orthorhombic MnCr₂TeO₈ [Cmmm, no. 65] / r²SCAN with spin–orbit coupling / magnetic anisotropy constant 0.22 MJ/m³ / magnetic anisotropy energy 0.056 meV per magnetic atom
tetragonal CuMnSe₂ [P-42m, no. 111] / r²SCAN with spin–orbit coupling / orbital moments (spins along c, Mn) 0.024 μB / orbital moments (spins along c, Se) 0.016 μB / orbital moments (spins along a, Mn) 0.020 μB / orbital moments (spins along a, Se) 0.014 μB
tetragonal CrRu₂Ir [P4/mmm, no. 123], 193Ir Mössbauer spectroscopy / r²SCAN / quadrupole splitting (Ir) -0.93 mm/s / field gradient Vzz (Ir) -6.00 ×10²¹ V/m² / field gradient's asymmetry (Ir) 0.00
orthorhombic BaNb₂O₆ [Pbam, no. 55], chlorine substituting for oxygen, 4h site at (0.2, 0.54, 0.5) / r²SCAN with HSE06 band edges (remark: further charges may be stable) / transition level below conduction band (+1/0) 0.43 eV
ZrSiO4 [I41/amd], La on Zr's site next to La on Zr's site / r²SCAN (remark: the host may rearrange around La_Zr–La_Zr(+1)) / transition level above valence band (+1/0) -0.13 eV
triclinic Ti₂O(PO₄)₂ [P-1, no. 2], T = 600 K / r²SCAN / median free path (heat carriers) 5.0 nm / median speed (heat carriers) 2.7 km/s / median lifetime (heat carriers) 1.8 ps
orthorhombic Sr₂PO₃N [Pnma, no. 62], nitrogen on the oxygen site, 8d site (0.23, 0.53, 0.33), growth conditions most favorable to the defect / r²SCAN with HSE06 band edges / formation energy with Fermi level in mid gap 0.32 eV
trigonal PtSe₂ [P-3m1, no. 164], at the r²SCAN equilibrium geometry / G0W0@r²SCAN / calculated band gap 0.82 eV [experimental value: PtSe2 (1T, P-3m1): band gap 0.62 eV (film, bilayer, scanning tunneling spectroscopy)]
h-BN, defect pair of carbon substituting for nitrogen and a nitrogen vacancy / r²SCAN (remark: C_N–v_N(0) is lower with its parts further apart; C_N–v_N(-1) is lower with its parts further apart) / transition level above valence band (0/-1) 3.74 eV
trigonal SiO₂(10-10) on top of Mg₂PN₃(100) / r²SCAN+rVV10 / work of separation 2.14 J/m² / interface dipole 1.63 eV
orthorhombic CaAuZnGa₂ [Imm2, no. 44] / r²SCAN / field gradient Vzz (Au) -12.4 ×10²¹ V/m² / field gradient's asymmetry (Au) 0.76
orthorhombic Mg₅Au₂Sn₂ [Cmce, no. 64], 197Au Mössbauer spectroscopy / r²SCAN / quadrupole splitting (Au) -1.76 mm/s / field gradient Vzz (Au) -16.3 ×10²¹ V/m² / field gradient's asymmetry (Au) 0.35
orthorhombic SrTiO₃ [Imma, no. 74], titanium on the strontium site / r²SCAN with HSE06 band edges (remark: further charges may be stable; By its imaginary polar vibration the perfect crystal would distort at 0 K, and these numbers are for the undistorted form) / transition level below conduction band (+2/+1) 0.70 eV
orthorhombic V₂NiPt₈ [Immm, no. 71] / r²SCAN with spin–orbit coupling / magnetic anisotropy constant 0.40 MJ/m³ / magnetic anisotropy energy 0.41 meV per magnetic atom
rhombohedral Ba₆SrZr(BO₃)₆ [R-3, no. 148], strontium vacancy / r²SCAN with HSE06 band edges (remark: further charges may be stable) / unpaired electrons (charge 0) 0.00 / unpaired electrons (charge -1) 1 / unpaired electrons (charge -2) 0.00
orthorhombic ZrO₂ [Pca2₁, no. 29], carbon substituting for zirconium, in the growth limit that most favours this defect / r²SCAN with HSE06 band edges (remark: further charges may be stable) / formation energy with Fermi level in mid gap 1.98 eV
rhombohedral RbIr(PO₄)₂ [R-3, no. 148] / r²SCAN / field gradient Vzz (Ir) 14.1 ×10²¹ V/m² / field gradient's asymmetry (Ir) 0.02
monoclinic Ca₂Ir₂P [C2/c, no. 15] / r²SCAN / field gradient Vzz (Ir) -37.8 ×10²¹ V/m² / field gradient's asymmetry (Ir) 0.89
monoclinic Ba₅PtAg [P2₁/m, no. 11] / r²SCAN / field gradient Vzz (Pt) -6.65 ×10²¹ V/m² / field gradient's asymmetry (Pt) 0.24
monoclinic Rb₂HgF₅ [C2/c, no. 15] / r²SCAN / quadrupole coupling size (Hg) 120 MHz / highest NQR line (Hg) 63.3 MHz
tetragonal Ca₃Rh₂Au [P4/mmm, no. 123], 197Au Mössbauer spectroscopy / r²SCAN / quadrupole splitting (Au) -0.71 mm/s / field gradient Vzz (Au) -6.67 ×10²¹ V/m² / field gradient's asymmetry (Au) 0.00
monoclinic Li₅ReO₆ [C2/m, no. 12], zinc substituting for lithium, 4g site at (0, 0.32, 0) / r²SCAN with HSE06 band edges (remark: further charges may be stable) / transition level below conduction band (+1/0) 0.82 eV
orthorhombic CrNiRuRh [Pmmm, no. 47] / r²SCAN with spin–orbit coupling / orbital moments (spins along a, Ru) 0.086 μB / orbital moments (spins along a, Rh) 0.054 μB
orthorhombic Rb₂Au₃Tl [Pmma, no. 51] / r²SCAN with spin–orbit coupling (remark: The undoped crystal's own electrons and holes change the coefficient by 10 μV/K or more up to 10²⁰ per cm³ at 300 K, up to 10²⁰ at 600 K and up to 10²¹ at 900 K, and the second set's often at heavier doping and lower temperature too. Those values, of which some even have their sign reversed, hang on the overlap, and on giving electrons and holes the same relaxation time. r2SCAN can close a real gap. HSE06 gives these bands no gap) / undoped Seebeck coefficient (600 K) -5 μV/K